Calculated properties

PET-OMat-S (machine-learned potential) predicts that Pb2SSe in C2/m has an average volume per atom of 28.5 Å³ per atom.